* a free-standing (010) film of 6 cation layers cut from antipolar orthorhombic (Pbca) HfO2, indexed on a 10.0 × 5.2 × 5.0 Å cell, bare: one-shot HSE06 on r2SCAN+rVV10 orbitals and geometries (remark: not checked against measurements; the k-mesh can miss a band edge) electron affinity from the bulk CBM, averaged over both surfaces 3.87 eV
* brookite TiO₂(100) (Pbca, free-standing slab, 6 cation layers), indexed on a 9.2 × 5.4 × 5.1 Å cell, with 1 × (O replaced by NH) on each face per 28 Å² cell: one-shot HSE06 on r2SCAN+rVV10 orbitals and geometries (remark: not checked against measurements; sensitive to the arrangement of H; one-shot gaps come out too wide in this compound; the k-mesh can miss a band edge) electron affinity from the bulk CBM, averaged over both surfaces 3.42 eV
* a free-standing (001) film of 6 cation layers cut from polar orthorhombic (Pca21) Hf0.5Zr0.5O2, polar axis c, Hf and Zr in alternate planes, with 1 × (NH2⁻ added on the positive face and H⁺ added on the negative face) per 26 Å² cell: one-shot HSE06 on r2SCAN+rVV10 orbitals and geometries (remark: not checked against measurements; sensitive to the arrangement of H; the k-mesh can miss a band edge) electron affinity χ of the positively poled surface, referenced to the bulk conduction band minimum 0.45 eV, electron affinity E_vac − E_C (bulk E_C, surface with negative bound polarization charge) 1.68 eV
* unsupported 8-cation-layer (101) slab cleaved from ferroelectric o-ZrO₂ (Pca21), polar axis c, bare: r2SCAN+rVV10 (remark: not checked against measurements; it may have no barrier to the lower form; only metastable; the k-mesh can miss a band edge) electron affinity χ of the positively poled surface, referenced to the bulk conduction band minimum 1.56 eV, electron affinity E_vac − E_C (bulk E_C, surface with negative bound polarization charge) 3.24 eV
* unsupported ultrathin film of rutile-phase SnO₂ (P42/mnm) consisting of 6 cation planes parallel to (101), at -2% biaxial strain, bare: one-shot HSE06 on r2SCAN+rVV10 orbitals and geometries (remark: not checked against measurements; a one-shot gap may be too wide; the k-mesh can miss a band edge) depth of the conduction band minimum below the vacuum level, averaged over both faces 5.85 eV, calculated band gap E_g (counting any surface states) 2.66 eV
* free-standing α-Al₂O₃ in the corundum structure (R-3c, (01-12) slab, thickness = 3 cation layers), indexed on a 4.8 × 4.8 × 13.0 Å cell, bare: HSE06 on r2SCAN+rVV10 geometries (remark: not checked against measurements; the k-mesh can miss a band edge) bulk-referenced EA on the higher-vacuum-level side of the slab 1.53 eV, electron affinity χ of the lower-E_vac face, referenced to the bulk conduction band minimum -0.39 eV
* unsupported 5-cation-layer slab model of the (100) surface of cubic fluorite CeO₂ (Fm-3m), bare: HSE06 on r2SCAN+rVV10 geometries (remark: not checked against measurements; the k-mesh can miss a band edge) electron affinity from the bulk CBM, averaged over both surfaces 4.79 eV
* freestanding ZnO thin film with (11-20) orientation and 10 cation layers derived from the wurtzite structure (P63mc), with 1 × (O replaced by 2 F) on each face per 29 Å² cell: r2SCAN+rVV10 (remark: not checked against measurements; the k-mesh can miss a band edge) electron affinity from the bulk CBM, averaged over both surfaces 5.37 eV
* freestanding GaN thin film with (0001) orientation and 4 cation layers derived from the wurtzite structure (P63mc), 2×2 cell, with 3 × (OH⁻ added on the positive face and H⁺ added on the negative face) per 35 Å² cell: r2SCAN+rVV10 (remark: not checked against measurements; sensitive to the arrangement of H; the k-mesh can miss a band edge) electron affinity χ of the positively poled surface, referenced to the bulk conduction band minimum 2.74 eV, electron affinity E_vac − E_C (bulk E_C, surface with negative bound polarization charge) 2.04 eV
* 8-cation-layer free-standing (001) slab of α-PbO₂-structured GeO₂ (Pbcn), indexed on a 4.3 × 5.3 × 4.8 Å cell, bare: r2SCAN+rVV10 (remark: not checked against measurements; the k-mesh can miss a band edge) electron affinity from the bulk CBM, averaged over both surfaces 5.33 eV